Simulation summary

With LAK on r2SCAN geometries, we obtain for a Zn atom (neighbours O at 2.00, 2.01, 2.03, 2.03 and 2.17 Å; nearest metal In at 3.04 Å; 2.41 Å from the defect) at interstitial H (charge +1; as a hydroxyl; nearest metals Zn at 2.3 Å, Zn at 2.4 Å, Zn at 2.5 Å, In at 2.5 Å and In at 2.7 Å) in amorphous InGaZnO4 (remark: such values missed their lab check; a learned potential made the glass) a zinc-67 quadrupolar coupling C_Q of 11.2 MHz and an electric field gradient asymmetry parameter of 0.86.